Simulation summary

OH-terminated amorphous SiO2 (4.1 OH nm⁻²), band of the bend of OH bonded to Si (mixed with the Si-O stretch of OH bonded to Si; motion of the slab's own bonds; the higher in wavenumber of 2 such; one mode per cell) at the reacting site after the step O-H* + HfCl4 → O-HfCl3* + HCl, cell covering 1.5 square nanometres / r2SCAN+rVV10 (remark: not checked against measurements; one small patch, and a learned potential made the glass; the product may have lower forms) / infrared intensity per cell for polarization perpendicular to the surface: 28 km/mol
β-phase Si3N4 (0001) surface with areal densities of 6.0 NH2/nm² and 6.0 NH/nm², band of the C-C stretch of CH2 bonded to two C (mixed with the bend of CH bonded to two C and Ru; C-C stretch of CH bonded to two C and Ru; one mode per cell) at the reacting site after the step Ru(chd)(CO)3 → Ru(chd)(CO)2* + CO (chd = 1,3-cyclohexadiene), cell covering 1.5 square nanometres / PBEsol (remark: not checked against measurements; the product may have lower forms) / infrared intensity per cell for polarization perpendicular to the surface: 0.1 km/mol
Si(100)-(2×1):H,OH (one of each per dimer, OH at the same end of every dimer in a row), band of the Si-O stretch of OH bonded to Si (mixed with the bend of OH bonded to Si; one mode per cell) at the reacting site after the step O-H* + HfCl4 → O-HfCl3* + HCl, cell covering 1.2 square nanometres / PBEsol (remark: not checked against measurements; the product may have lower forms; rough, from few k-points) / total in-plane IR intensity per cell (both components added): 120 km/mol
OH-terminated amorphous InGaZnO4 (6.9 OH nm⁻²), band of the bend of OH bonded to Ga and W (the higher in wavenumber of 2 such; one mode per cell) at the reacting site before the step O-WF5* + H2O → O-WF4(OH)* + HF (earlier: WF6 binds at O-H and loses F as HF), cell covering 1.2 square nanometres / rev-vdW-DF2 (remark: not checked against measurements; one small patch, and a learned potential made the glass) / infrared intensity per cell for polarization perpendicular to the surface: 16 km/mol
clean Mo(110) surface, band of the C-H stretch of CH3 bonded to three Mo (the 3rd highest in wavenumber of 3 such; one mode per cell) at the reacting site after the step InMe3 → InMe2* + Me*, cell covering 1.1 square nanometres / rev-vdW-DF2 (remark: not checked against measurements; the product may have lower forms) / infrared intensity per cell for polarization perpendicular to the surface: 0.9 km/mol